{"compound": "c-elemental silicon", "system": "Zn_Si–B_Si pair, charge 0, spin 1/2, about Cs symmetry, nucleus: Si with 4 Si at 2.35 to 2.36 Å, 3.79 Å from the atom with the most spin, mean of 2 alike", "method": "PBEsol on HSE06 geometries", "remark": "the ground state is unsure; probably depends on the cell's size; the isotropic part lacks core polarization", "A_iso(²⁹Si) [MHz]": -4.52, "²⁹Si dipolar hyperfine coupling T (A∥ = a_iso + 2T) [MHz]": -2.17}
{"compound": "gas-phase reaction [ZnCl(NEtMe)]2 → 2 ZnCl(NEtMe)", "method": "ωB97M(2)//PBE0-D3(BJ)", "remark": "not checked against measurements", "dissociation enthalpy at 298 K [kJ mol⁻¹]": 186.4}
{"compound": "N(Si)2 dangling-bond defect near the Si(001)/Si3N4 interface", "system": "0.0 Å into the Si from interface 2, total charge +1, reaction: among the atoms of N-H + H in a bond of the channel, a step that breaks Si-H and Si-H and forms Si-Si and N-H", "method": "r2SCAN meta-GGA", "remark": "one path at one site in one model; a more direct path may be much lower; the reactants have a lower arrangement; only H's modes are counted; the same calculation in HSE06 missed its lab check", "ZPE correction to the forward barrier (H) [eV]": -0.083, "ZPE correction to the forward barrier (D) [eV]": -0.059, "ZPE correction to the reverse activation energy (H) [eV]": -0.185, "ZPE(transition state) − ZPE(final state) for deuterium [eV]": -0.131, "reaction ZPE change, products minus reactants, with ¹H [eV]": 0.102, "ZPE correction to ΔE_rxn with D in place of H [eV]": 0.072}
{"compound": "SiMe3(NHSiMe3) adsorbed on bare Ir(111)", "system": "adsorbed without dissociation, 0.98/nm²", "method": "rev-vdW-DF2", "remark": "the same calculation in r2SCAN+rVV10 missed its lab check; at best metastable, as a reacted form is lower in r2SCAN+rVV10", "binding energy to the surface (negative if bound) [eV]": -0.77}